Simulation summary

Q: What does DFT-r2SCAN give for an O atom (bonded to 2 Ga and 1 Zn; 3.84 Å from the defect) at interstitial H (charge -1; as H on metal; nearest metals Zn at 1.6 Å, Zn at 2.0 Å, Zn at 2.4 Å, Ga at 2.5 Å and Ga at 2.9 Å) in amorphous gallium-zinc oxide (1:2 Ga:Zn) (remark: not checked against measurements; a learned potential made the glass; usually not the lowest form at this charge; includes a lasting rearrangement of the glass; without the cell's charged background, about 0.2 eV higher per unit of positive charge; with the core hole its sign may differ)?
A: The O 1s binding energy shift in the initial-state approximation, relative to the O mean in the pristine film is -0.09 eV and the initial-state ΔBE(O 1s) vs. the same atom without the defect is -0.03 eV.

Q: What does DFT-r2SCAN give for an O atom (bonded to 2 In and 2 Zn; to 1 In and 3 Zn without the defect; 2.86 Å from the defect) at an O vacancy (charge 0; the missing O was bonded to 1 In and 3 Zn; nearest metals Zn at 1.3 Å, Zn at 1.5 Å, Zn at 2.1 Å, In at 2.6 Å and In at 3.4 Å) in amorphous In-Zn oxide (In:Zn = 1:5) (remark: not checked against measurements; a learned potential made the glass; includes a lasting rearrangement of the glass; with the core hole its sign may differ)?
A: The O 1s binding energy shift in the initial-state approximation, relative to the O mean in the pristine film is -0.12 eV and the initial-state ΔBE(O 1s) vs. the same atom without the defect is 0.03 eV.

Q: What does DFT-r2SCAN give for an O atom (bonded to 1 Ga and 2 Zn; 3.08 Å from the defect) at an O vacancy (charge +2; the missing O was bonded to 2 In and 1 Ga; nearest metals In at 1.7 Å, Ga at 2.1 Å, In at 2.5 Å, Ga at 2.8 Å and Zn at 3.0 Å) in amorphous InGaZnO_x (In/Ga/Zn molar ratio 2/3/1) (remark: not checked against measurements; a learned potential made the glass; includes a lasting rearrangement of the glass; without the cell's charged background, about 0.2 eV higher per unit of positive charge; with the core hole its sign may differ)?
A: The O 1s binding energy shift in the initial-state approximation, relative to the O mean in the pristine film is 0.29 eV and the initial-state ΔBE(O 1s) vs. the same atom without the defect is 0.35 eV.

Task: estimate the DFT-r2SCAN result for an O atom (bonded to 3 In and 1 Zn; 3.02 Å from the defect) at interstitial H (charge -1; as H on metal; nearest metals Ga at 1.6 Å, In at 2.2 Å, Zn at 2.6 Å, Zn at 2.7 Å and Ga at 3.6 Å) in amorphous InGaZnO_x (In/Ga/Zn molar ratio 1/1/2) (remark: not checked against measurements; a learned potential made the glass; usually not the lowest form at this charge; includes a lasting rearrangement of the glass; without the cell's charged background, about 0.2 eV higher per unit of positive charge; with the core hole its sign may differ).
Answer: O 1s binding energy shift in the initial-state approximation, relative to the O mean in the pristine film -0.18 eV and initial-state ΔBE(O 1s) vs. the same atom without the defect -0.04 eV

Q: What does DFT-r2SCAN give for an O atom (bonded to 1 In and 2 Ga; 3.57 Å from the defect) at interstitial H (charge +1; as a hydroxyl; nearest metals In at 2.3 Å, In at 2.6 Å, In at 2.7 Å, In at 2.7 Å and Ga at 3.0 Å) in amorphous indium-gallium oxide (2:1 In:Ga) (remark: not checked against measurements; a learned potential made the glass; without the cell's charged background, about 0.2 eV higher per unit of positive charge; with the core hole its sign may differ)?
A: The O 1s binding energy shift in the initial-state approximation, relative to the O mean in the pristine film is -0.06 eV and the initial-state ΔBE(O 1s) vs. the same atom without the defect is 0.40 eV.

Task: estimate the DFT-r2SCAN result for an O atom (bonded to 1 In and 2 Ga; 2.94 Å from the defect) at interstitial H (charge -1; as a hydroxyl; nearest metals Ga at 2.3 Å, Ga at 2.8 Å, Ga at 2.8 Å, Ga at 2.8 Å and Ga at 3.2 Å) in amorphous indium-gallium oxide (1:5 In:Ga) (remark: not checked against measurements; a learned potential made the glass; the structure isn't a minimum in HSE06; metals trap two of the electrons, and in HSE06 such forms are almost never as stable as charge +1; without the cell's charged background, about 0.2 eV higher per unit of positive charge; with the core hole its sign may differ).
Answer: O 1s binding energy shift in the initial-state approximation, relative to the O mean in the pristine film -0.18 eV and initial-state ΔBE(O 1s) vs. the same atom without the defect 0.07 eV

Q: What does DFT-r2SCAN give for an O atom (neighbours Ga at 1.93 Å (which has 4 O), Zn at 2.02 Å (4 O), Zn at 2.02 Å (4 O), In at 2.11 Å (4 O); 3.98 Å from the defect) at an O vacancy (charge 0; the missing O was bonded to 1 In, 2 Ga and 1 Zn; nearest metals In at 1.6 Å, Ga at 2.0 Å, Zn at 2.1 Å, Ga at 2.2 Å and Zn at 3.6 Å) in amorphous InGaZnO_x (In/Ga/Zn molar ratio 1/3/2) (remark: not checked against measurements; a learned potential made the glass; with the core hole its sign may differ)?
A: The O 1s binding energy shift in the initial-state approximation, relative to the O mean in the pristine film is 0.41 eV and the initial-state ΔBE(O 1s) vs. the same atom without the defect is 0.44 eV.

Task: estimate the DFT-r2SCAN result for an O atom (bonded to 4 Zn; 3.22 Å from the defect) at interstitial H (charge -1; as H on metal; nearest metals Zn at 1.7 Å, Zn at 1.9 Å, Zn at 2.5 Å, Zn at 2.8 Å and Zn at 3.1 Å) in amorphous In-Ga-Zn oxide (In:Ga:Zn = 2:1:3) (remark: not checked against measurements; a learned potential made the glass; usually not the lowest form at this charge; includes a lasting rearrangement of the glass; without the cell's charged background, about 0.2 eV higher per unit of positive charge; with the core hole its sign may differ).
Answer: O 1s binding energy shift in the initial-state approximation, relative to the O mean in the pristine film -0.07 eV and initial-state ΔBE(O 1s) vs. the same atom without the defect -0.12 eV

Q: What does DFT-r2SCAN give for an O atom (bonded to 1 Ga and 3 Zn; 2.85 Å from the defect) at interstitial H (charge -1; as a hydroxyl; nearest metals Ga at 2.4 Å, Ga at 2.5 Å, Ga at 2.6 Å, Ga at 3.0 Å and In at 3.1 Å) in amorphous InGaZnO_x (In/Ga/Zn molar ratio 1/4/1) (remark: not checked against measurements; a learned potential made the glass; metals trap two of the electrons, and in HSE06 such forms are almost never as stable as charge +1; without the cell's charged background, about 0.2 eV higher per unit of positive charge; with the core hole its sign may differ)?
A: The O 1s binding energy shift in the initial-state approximation, relative to the O mean in the pristine film is -0.03 eV and the initial-state ΔBE(O 1s) vs. the same atom without the defect is -0.17 eV.

Task: estimate the DFT-r2SCAN result for an O atom (neighbours Zn at 1.88 Å (which has 4 O), Ga at 1.89 Å (5 O), Ga at 1.96 Å (5 O); 2.8 Å from the defect) at interstitial H (charge -1; as H on metal; nearest metals Zn at 1.6 Å, In at 1.9 Å, Zn at 2.5 Å, Ga at 3.5 Å and Ga at 3.5 Å) in amorphous InGaZnO4 (a-InGaZnO4) (remark: not checked against measurements; a learned potential made the glass; usually not the lowest form at this charge; without the cell's charged background, about 0.2 eV higher per unit of positive charge; with the core hole its sign may differ).
Answer: O 1s binding energy shift in the initial-state approximation, relative to the O mean in the pristine film -0.61 eV and initial-state ΔBE(O 1s) vs. the same atom without the defect -0.83 eV

Task: estimate the DFT-r2SCAN result for an O atom (bonded to 1 In and 2 Ga; 3.32 Å from the defect) at an O vacancy (charge +2; the missing O was bonded to 3 Ga; nearest metals Ga at 2.2 Å, Ga at 2.6 Å, Ga at 2.6 Å, Ga at 3.1 Å and Ga at 3.2 Å) in amorphous indium-gallium oxide (1:2 In:Ga) (remark: not checked against measurements; a learned potential made the glass; includes a lasting rearrangement of the glass; without the cell's charged background, about 0.2 eV higher per unit of positive charge; with the core hole its sign may differ).
Answer: O 1s binding energy shift in the initial-state approximation, relative to the O mean in the pristine film -0.02 eV and initial-state ΔBE(O 1s) vs. the same atom without the defect -0.17 eV

Q: What does DFT-r2SCAN give for an O atom (bonded to 1 In and 2 Ga; 1.59 Å from the defect) at interstitial H (charge +1; as a hydroxyl; nearest metals Zn at 2.3 Å, In at 2.4 Å, Ga at 2.6 Å, In at 2.6 Å and Ga at 2.8 Å) in amorphous In-Ga-Zn oxide (In:Ga:Zn = 1:2:1) (remark: not checked against measurements; a learned potential made the glass; without the cell's charged background, about 0.2 eV higher per unit of positive charge; with the core hole its sign may differ)?
A: The O 1s binding energy shift in the initial-state approximation, relative to the O mean in the pristine film is -0.02 eV and the initial-state ΔBE(O 1s) vs. the same atom without the defect is 0.50 eV.

Task: estimate the DFT-r2SCAN result for an O atom (bonded to 2 Ga and 1 Zn; 2.84 Å from the defect) at an O vacancy holding one H (charge +1; as H on metal; the missing O was bonded to 2 Ga and 1 Zn; nearest metals Ga at 1.6 Å, Ga at 2.0 Å, Zn at 2.5 Å, Zn at 3.1 Å and Zn at 3.3 Å) in amorphous Ga-Zn oxide (Ga:Zn = 1:1) (remark: not checked against measurements; a learned potential made the glass; without the cell's charged background, about 0.2 eV higher per unit of positive charge; with the core hole its sign may differ).
Answer: O 1s binding energy shift in the initial-state approximation, relative to the O mean in the pristine film -0.13 eV and initial-state ΔBE(O 1s) vs. the same atom without the defect 0.31 eV

Q: What does DFT-r2SCAN give for an O atom (bonded to 4 In; 2.76 Å from the defect) at an O vacancy (charge +2; the missing O was bonded to 3 In; nearest metals In at 2.3 Å, In at 2.5 Å, In at 2.8 Å, In at 3.0 Å and In at 3.1 Å) in amorphous In-Ga-Zn oxide (In:Ga:Zn = 4:1:1) (remark: not checked against measurements; a learned potential made the glass; without the cell's charged background, about 0.2 eV higher per unit of positive charge; with the core hole its sign may differ)?
A: The O 1s binding energy shift in the initial-state approximation, relative to the O mean in the pristine film is 0.65 eV and the initial-state ΔBE(O 1s) vs. the same atom without the defect is 0.51 eV.

Q: What does DFT-r2SCAN give for an O atom (bonded to 1 In and 2 Ga; 3.11 Å from the defect) at an O vacancy holding one H (charge +1; as H on metal; the missing O was bonded to 1 In and 2 Ga; nearest metals Ga at 1.9 Å, In at 2.2 Å, Ga at 2.4 Å, Ga at 2.9 Å and Ga at 3.5 Å) in amorphous In-Ga oxide (In:Ga = 1:1) (remark: not checked against measurements; a learned potential made the glass; without the cell's charged background, about 0.2 eV higher per unit of positive charge; with the core hole its sign may differ)?
A: The O 1s binding energy shift in the initial-state approximation, relative to the O mean in the pristine film is 0.67 eV and the initial-state ΔBE(O 1s) vs. the same atom without the defect is 0.22 eV.

Q: What does DFT-r2SCAN give for an O atom (bonded to 2 Ga and 1 Zn; 3.99 Å from the defect) at interstitial H (charge -1; as a hydroxyl; nearest metals Ga at 2.5 Å, Ga at 2.5 Å, Ga at 2.6 Å, Ga at 3.0 Å and Ga at 3.1 Å) in amorphous gallium-zinc oxide (2:1 Ga:Zn) (remark: not checked against measurements; a learned potential made the glass; metals trap two of the electrons; includes a lasting rearrangement of the glass; without the cell's charged background, about 0.2 eV higher per unit of positive charge; with the core hole its sign may differ)?
A: The O 1s binding energy shift in the initial-state approximation, relative to the O mean in the pristine film is -0.38 eV and the initial-state ΔBE(O 1s) vs. the same atom without the defect is 0.14 eV.

Q: What does DFT-r2SCAN give for an O atom (bonded to 4 In; 3.24 Å from the defect) at interstitial H (charge +1; as a hydroxyl; nearest metals Ga at 2.4 Å, Ga at 2.6 Å, Ga at 2.6 Å, In at 2.6 Å and In at 2.9 Å) in amorphous InGaZnO_x (In/Ga/Zn molar ratio 3/2/1) (remark: not checked against measurements; a learned potential made the glass; without the cell's charged background, about 0.2 eV higher per unit of positive charge; with the core hole its sign may differ)?
A: The O 1s binding energy shift in the initial-state approximation, relative to the O mean in the pristine film is -0.12 eV and the initial-state ΔBE(O 1s) vs. the same atom without the defect is 0.13 eV.

Task: estimate the DFT-r2SCAN result for an O atom (bonded to 2 Ga and 1 Zn; 2.70 Å from the defect) at interstitial H (charge +1; as a hydroxyl; nearest metals Ga at 2.3 Å, Ga at 2.8 Å, Ga at 2.9 Å, Zn at 2.9 Å and Ga at 3.1 Å) in amorphous gallium-zinc oxide (5:1 Ga:Zn) (remark: not checked against measurements; a learned potential made the glass; without the cell's charged background, about 0.2 eV higher per unit of positive charge; with the core hole its sign may differ).
Answer: O 1s binding energy shift in the initial-state approximation, relative to the O mean in the pristine film -0.20 eV and initial-state ΔBE(O 1s) vs. the same atom without the defect 0.10 eV

Q: What does DFT-r2SCAN give for an O atom (bonded to 2 In and 2 Zn; 3.93 Å from the defect) at an O vacancy holding one H (charge +1; as H on metal; the missing O was bonded to 3 In and 1 Zn; nearest metals In at 2.1 Å, Zn at 2.4 Å, In at 2.6 Å, In at 2.7 Å and In at 3.0 Å) in amorphous indium-zinc oxide (2:1 In:Zn) (remark: not checked against measurements; a learned potential made the glass; includes a lasting rearrangement of the glass; without the cell's charged background, about 0.2 eV higher per unit of positive charge; with the core hole its sign may differ)?
A: The O 1s binding energy shift in the initial-state approximation, relative to the O mean in the pristine film is 0.65 eV and the initial-state ΔBE(O 1s) vs. the same atom without the defect is 0.28 eV.

Task: estimate the DFT-r2SCAN result for an O atom (bonded to 1 In and 3 Zn; 3.18 Å from the defect) at interstitial H (charge -1; as a hydroxyl; nearest metals Zn at 2.4 Å, Zn at 2.4 Å, Zn at 2.5 Å, In at 2.5 Å and In at 3.1 Å) in amorphous In-Zn oxide (In:Zn = 5:1) (remark: not checked against measurements; a learned potential made the glass; metals trap two of the electrons, and in HSE06 such forms are almost never as stable as charge +1; includes a lasting rearrangement of the glass; without the cell's charged background, about 0.2 eV higher per unit of positive charge; with the core hole its sign may differ).
Answer: O 1s binding energy shift in the initial-state approximation, relative to the O mean in the pristine film 0.39 eV and initial-state ΔBE(O 1s) vs. the same atom without the defect 0.21 eV

Task: estimate the DFT-r2SCAN result for an O atom (neighbours Ga at 1.84 Å (which has 4 O), In at 2.02 Å (6 O), In at 2.10 Å (6 O); 2.98 Å from the defect) at an O vacancy (charge 0; the missing O was bonded to 2 Ga and 1 Zn; nearest metals Ga at 1.5 Å, Ga at 1.7 Å, Zn at 2.1 Å, Ga at 3.2 Å and In at 3.5 Å) in amorphous In-Ga-Zn oxide (In:Ga:Zn = 10:1:1) (remark: not checked against measurements; a learned potential made the glass; it may ionize in a larger cell; with the core hole its sign may differ).
Answer: O 1s binding energy shift in the initial-state approximation, relative to the O mean in the pristine film -0.58 eV and initial-state ΔBE(O 1s) vs. the same atom without the defect -0.55 eV

Task: estimate the DFT-r2SCAN result for an O atom (bonded to 4 Zn; 3.17 Å from the defect) at an O vacancy with one H 2.2 Å away (charge -1; as H on metal; the missing O was bonded to 1 In and 3 Zn; the metals nearest to the vacant site are Zn at 1.6 Å, In at 1.9 Å, Zn at 2.1 Å, Zn at 2.2 Å and Zn at 3.2 Å) in amorphous indium-zinc oxide (1:3 In:Zn) (remark: not checked against measurements; a learned potential made the glass; the structure isn't a minimum in HSE06; it may ionize in a larger cell; metals trap two of the electrons, and in HSE06 such forms are almost never as stable as charge +1; without the cell's charged background, about 0.2 eV higher per unit of positive charge; with the core hole its sign may differ).
Answer: O 1s binding energy shift in the initial-state approximation, relative to the O mean in the pristine film -0.38 eV and initial-state ΔBE(O 1s) vs. the same atom without the defect -0.02 eV

Q: What does DFT-r2SCAN give for an O atom (bonded to 3 In; to 4 In without the defect; 3.40 Å from the defect) at an O vacancy (charge 0; the missing O was bonded to 3 In; nearest metals In at 1.8 Å, In at 2.0 Å, In at 2.6 Å, In at 3.5 Å and In at 3.8 Å) in amorphous In2O3 (remark: not checked against measurements; a learned potential made the glass; the structure isn't a minimum in HSE06; with the core hole its sign may differ)?
A: The O 1s binding energy shift in the initial-state approximation, relative to the O mean in the pristine film is -0.78 eV and the initial-state ΔBE(O 1s) vs. the same atom without the defect is -0.15 eV.

Task: estimate the DFT-r2SCAN result for an O atom (bonded to 2 Ga and 1 Zn; 2.89 Å from the defect) at an O vacancy holding one H (charge -1; as H on metal; the missing O was bonded to 2 Ga and 2 Zn; nearest metals Zn at 1.8 Å, Zn at 2.2 Å, Ga at 2.7 Å, Ga at 3.1 Å and Ga at 3.4 Å) in amorphous InGaZnO_x (In/Ga/Zn molar ratio 1/3/6) (remark: not checked against measurements; a learned potential made the glass; it may ionize in a larger cell; metals trap two of the electrons, and in HSE06 such forms are almost never as stable as charge +1; without the cell's charged background, about 0.2 eV higher per unit of positive charge; with the core hole its sign may differ).
Answer: O 1s binding energy shift in the initial-state approximation, relative to the O mean in the pristine film 0.12 eV and initial-state ΔBE(O 1s) vs. the same atom without the defect -0.38 eV